Calculated properties

compound, symmetry, system, theory, result
CdI2-type zirconium ditelluride, -, -, LDA, density of states N(E) averaged over approximately E_F ± 0.4 eV 0.319 states/eV per atom
AlZrSe, P4/nmm, -, SCAN+rVV10, density of states N(E) averaged over approximately E_F ± 0.4 eV 0.672 states/eV per atom
TaPd, P4/nmm, "Pb substituting for Ta, 1 in 16", MS-PBEl, density of states N(E) averaged over approximately E_F ± 0.4 eV 0.496 states/eV per atom
ordered W0.25Mo0.75, Pm-3n, "neutral vacant W site, simulation box of 32 atoms", r²SCAN, density of states N(E) averaged over approximately E_F ± 0.4 eV 0.619 states/eV per atom
TiMo3Si2C6, P3m1, "Zr substituting for Ti, 1 in 4", PBEsol, density of states N(E) averaged over approximately E_F ± 0.4 eV 0.401 states/eV per atom
MgTi2C, P63/mmc, -, HISS, density of states N(E) averaged over approximately E_F ± 0.4 eV 0.464 states/eV per atom
ordered InAs0.4Sb0.6, C2/m, "neutral vacant Sb site (site 1 of 2), simulation box of 30 atoms", PBEsol, density of states N(E) averaged over approximately E_F ± 0.4 eV 0.461 states/eV per atom
L10 NiPt, P4/mmm, "Zn substitutional on Ni, 1 of 16 replaced", r²SCAN+rVV10, density of states N(E) averaged over approximately E_F ± 0.4 eV 0.991 states/eV per atom; spin polarisation in the vicinity of the Fermi level -59.19 %; total spin magnetic moment of the cell 19.48 Bohr magnetons; largest single-site spin moment (m_max) 1.025 Bohr magnetons
TiRuNiAl, F-43m, "neutral Al on the Ru site, simulation box of 32 atoms", BLYP, density of states N(E) averaged over approximately E_F ± 0.4 eV 0.682 states/eV per atom
La2AuGa7, P-4m2, "Ag substituting for Au, 1 in 4", HSE06, density of states N(E) averaged over approximately E_F ± 0.4 eV 0.232 states/eV per atom
Zr2Al2Si2C5, R-3m, -, TASK, density of states N(E) averaged over approximately E_F ± 0.4 eV 0.116 states/eV per atom
Hf2NbTi2C5, R-3m, "vanadium substitutional on Ti, 1 of 8 replaced", r²SCAN+SOC, density of states N(E) averaged over approximately E_F ± 0.4 eV 0.233 states/eV per atom
Pt5Zn3, Cmmm, "Hg substitutional on Zn (next to 8 Pt and 4 Zn), 8.33% Hg substitution", OFR2, density of states N(E) averaged over approximately E_F ± 0.4 eV 0.529 states/eV per atom
Ti4NbAl5, Cm, -, r²SCAN+rVV10, density of states N(E) averaged over approximately E_F ± 0.4 eV 0.711 states/eV per atom
Nb8Rh, I4/mmm, "neutral C interstitial defect, simulation box of 27 atoms", HSE06, density of states N(E) averaged over approximately E_F ± 0.4 eV 0.662 states/eV per atom
NbNi9Si2, P4/mmm, "Ge substituting for Si, 1 in 8", PBEsol, density of states N(E) averaged over approximately E_F ± 0.4 eV 0.521 states/eV per atom